First-principles data

the reaction Ir(cod)* + O* → Ir* + cyclo[CH(O)CH2CH2CHCHCH2CH2CH]* on Ir(100) (cod: 1,5-cyclooctadiene) was studied in optB88-vdW//rev-vdW-DF2 (remark: the same calculation in rev-vdW-DF2 missed its lab check; only an estimate, as no saddle converged), where its energy barrier measured from the isolated adsorbed reactants equals 2.48 eV. Within rev-vdW-DF2, the reaction Rh(EtCp)(CO)2* + H* → Rh(CO)2* + EtCpH* on Rh(111) precovered with 10.2 H per nm² (1.57 nm² cell, EtCpH: 1-ethylcyclopentadiene) (remark: this method missed its lab check on clean surfaces' barriers; the barrier may be too high, as the path starts above the reactants' lowest state) is found to have an energy barrier measured from the isolated adsorbed reactants of 1.90 eV. the reaction Ru(dmpd)2* + H* → Ru(dmpd)* + Hdmpd* on Ru(0001) precovered with 10.1 H per nm² (1.59 nm² cell, Hdmpd: 2,4-dimethyl-1,3-pentadiene, dmpd: 2,4-dimethylpentadienyl) was studied in rev-vdW-DF2 (remark: this method missed its lab check on clean surfaces' barriers; the barrier may be far too high, as the path may not begin at the reactant's lowest pose; the layer rearranges into a higher form than its reference, and a lower one may exist; the search may have missed a lower arrangement of the layer; the path may rise further; a lower path may have been missed; only an estimate, as no saddle converged), where its energy barrier measured from the isolated adsorbed reactants equals 1.25 eV. the reaction Mo((CH3)3CN)2(N(CH3)2)2* + O* → Mo(CH3C(CH2)(CH3)N)((CH3)3CN)(N(CH3)2)2* + OH* on Mo(321) precovered with 7.8 O per nm² (1.67 nm² cell) was studied in RPBE//rev-vdW-DF2 (remark: the layer rearranges into a higher form than its reference, and a lower one may exist; it may split as it lands), where its energy barrier measured from the isolated adsorbed reactants equals 1.64 eV. Within RPBE//rev-vdW-DF2, the Al(CH3)2Cl* + RuF5* → Al(CH3)2ClF* + RuF4* step on the (110) surface of RuAl with mixed Al/Ru termination (remark: the path may rise further; only an estimate, as no saddle converged; further bonds break past the saddle) is found to have an energy barrier measured from the isolated adsorbed reactants of 0.19 eV. the reaction Zr(C2H5)CpCl2* + H* → ZrCpCl2* + C2H6* on Al-terminated D023-ZrAl3(110) was studied in rev-vdW-DF2 (remark: this method missed its lab check; a bond is so stretched that an adsorbate may be little more than its pieces; the barrier may be far too high, as the path may not begin at the reactant's lowest pose; the path may not begin at the reactant's pose), where its energy barrier measured from the isolated adsorbed reactants equals 0.69 eV. Within rev-vdW-DF2, *MoF$_{5}$ + *H → *MoF$_{4}$ + *HF on tetragonal MoSi$_{2}$(112), Si-terminated, with 7.3 H/nm² preadsorbed (1.24 nm² cell) (remark: this method missed its lab check on clean surfaces' barriers; the surface itself rearranges; the layer rearranges into a higher form than its reference, and a lower one may exist; the path may rise further; only an estimate, as no saddle converged; further bonds break past the saddle) is found to have an energy barrier measured from the isolated adsorbed reactants of 1.86 eV. Within optB88-vdW//rev-vdW-DF2, the reaction HF* + O* → OH* + F* on Al/Cu-terminated η2-CuAl(001) (axes b < c < a) (remark: the same calculation in rev-vdW-DF2 missed its lab check) is found to have an energy barrier measured from the isolated adsorbed reactants of 0.06 eV.